First-principles data

Compound & Symmetry & System & Functional & Remark & Total (electronic + ionic) dielectric constant & measured \\
\hline
tetragonal K$_{3}$Mg$_{2}$F$_{7}$ & No. 139 & - & PBEsol & - & 7 & - \\
BaYAgS2Se & Cmcm & - & PBEsol & - & 18 & - \\
rhombohedral Li$_{2}$AuInCl$_{6}$ & No. 146 & - & r2SCAN & - & 11 & - \\
tetragonal Ba$_{2}$ZnO$_{2}$ClBr & No. 107 & - & r2SCAN & - & 12 & - \\
Rb2Mg2H4ClF & I4/mmm & - & r2SCAN+D4 & - & 12 & - \\
monoclinic lithium triniobate & No. 8 & at 8 GPa & PBEsol & - & 24 & LiNb3O8 (P21/c) at ambient pressure: static permittivity = 34 (ceramic, at microwave frequency) \\
tetragonal Zn$_{3}$MoN$_{4}$ & No. 121 & - & PBEsol & - & 15 & - \\
rhombohedral BaZnS$_{2}$ & No. 166 & - & PBEsol & - & 6 & - \\
monoclinic Cu$_{2}$B$_{2}$S$_{3}$Se & No. 5 & -2% biaxial strain in the (001) plane & r2SCAN & - & 9 & - \\
orthorhombic Ga$_{5}$P$_{2}$As$_{3}$ & No. 44 & - & PBEsol & doubtful & 14 & - \\
tetragonal Mg$_{4}$SSe$_{2}$Te & No. 115 & - & PBEsol & - & 7 & - \\
monoclinic FrBrCl & No. 12 & at 4 GPa & r2SCAN & - & 8 & - \\
rhombohedral CsBrF$_{2}$ & No. 166 & - & PBEsol & - & 8 & - \\
Na2Al2S3Te & C2 & - & PBEsol & - & 8 & - \\
NaClF2 & R-3m & - & r2SCAN & - & 7 & - \\
monoclinic strontium aluminate & No. 5 & -0.75% biaxial strain in the (010) plane & r2SCAN & - & 11 & - \\